CaLiP (P63/mmc) by GW (G0W0@r2SCAN) => calculated minimum vertical band gap 3.095 eV
InGaScP3 (P63mc) by r2SCAN meta-GGA => calculated minimum vertical band gap 1.281 eV
cubic aluminum orthovanadate (F4̄3m, no. 216), +2% (001) biaxial strain by DFT-LDA => calculated minimum vertical band gap 3.491 eV
NaLiSrBr4 (Cm), at 3 GPa by r2SCAN+rVV10 => calculated minimum vertical band gap 5.045 eV
trigonal TiSi₂C₃ (P3m1, no. 156) by RS-DDH => calculated minimum vertical band gap 1.811 eV
tetragonal Cu₂GaBS₄ (I4̄, no. 82), +4.5% strain along the [100] axis, no transverse cell relaxation by LC-ωPBE => calculated minimum vertical band gap 7.808 eV, E(ε) − E(0) 15.05 meV per atom, uniaxial tensile stress (negative in compression) 6.536 GPa
In2GaAlP4 (Cm), -3.6% biaxial strain in the (100) plane, other dimensions held by HSE06 hybrid DFT => calculated minimum vertical band gap 2.056 eV
trigonal hafnium tungstate (P3̄m1, no. 164), +0.8% (0001) biaxial strain by DD-r2SCANH => calculated minimum vertical band gap 6.874 eV
monoclinic K₂ScSbTe₃S (Pm, no. 6) by HSEsol => calculated minimum vertical band gap 1.968 eV
monoclinic phosphorus mononitride (C2/m, no. 12) by DFT-LDA (remark: doubtful: it relaxed to a cell whose proportions differ from the given one's by over 8%) => calculated minimum vertical band gap 1.935 eV
monoclinic Al₂S₂ClBr (Cm, no. 8), +1.2% (010) biaxial strain by HSE06+D3 => calculated minimum vertical band gap 4.462 eV, E(ε) − E(0) 0.286 meV per atom, average in-plane normal stress (+ tensile, − compressive) 0.195 GPa
Na2PtI6 (R-3), -3% uniaxial strain along [11-20] by optB86b-vdW => calculated minimum vertical band gap 1.297 eV